First-principles data

Task: estimate the harmonic transition-state theory on RPBE//rev-vdW-DF2 result for the reaction HfH(NH2)CpCl2* → HfHCpCl2* + NH2* on Hf/N-terminated HfN(100).
Answer: log10 k_f(200 °C) in s⁻¹ 3.6, log10 k_f(300 °C) in s⁻¹ 5.1, log10 k_f(400 °C) in s⁻¹ 6.2 and log10 of the reverse rate constant in s⁻¹ at 300 °C, per site at unit coverages 8.8

Task: estimate the harmonic transition-state theory on RPBE//rev-vdW-DF2 result for the elementary step Ru(acac)2(CO)2(ads) → Ru(acac)(CO)2(ads) + acac(ads) on Zn-precovered Ru(0001) (15.7 Zn/nm²) (1.59 nm² cell, acac: acetylacetonate) (remark: DFT didn't follow the whole path; may be too fast, as any rise to the separated fragments isn't counted; the reactant is unbound in this method, so this means little).
Answer: log10 k_f(200 °C) in s⁻¹ -7.2, log10 k_f(300 °C) in s⁻¹ -3.7 and log10 k_f(400 °C) in s⁻¹ -1.2

Q: What does harmonic transition-state theory on rev-vdW-DF2 give for the reaction Ni(CO)4* → Ni(CO)3* + CO* on Ni-terminated δ-Ni2Si(100) (axes b < a < c) precovered with 5.7 CH3 per nm² (1.05 nm² cell) (remark: this method missed its lab check on clean surfaces' barriers; the layer rearranges into a higher form than its reference, and a lower one may exist; it may split as it lands; the saddle is mainly another motion than the bond's breaking; may be too fast, as any rise to the separated fragments isn't counted)?
A: The log10 k_f(200 °C) in s⁻¹ is 8.3, the log10 k_f(300 °C) in s⁻¹ is 9.0 and the log10 k_f(400 °C) in s⁻¹ is 9.4.

Q: What does harmonic transition-state theory on RPBE//rev-vdW-DF2 give for the reaction AlH(MeCp)* → Al(MeCp)* + H* on Al-terminated D023-ZrAl3(110)?
A: The log10 k_f(200 °C) in s⁻¹ is 12.2, the log10 k_f(300 °C) in s⁻¹ is 12.4, the log10 k_f(400 °C) in s⁻¹ is 12.5 and the log10 of the reverse rate constant in s⁻¹ at 300 °C, per site at unit coverages is 11.3.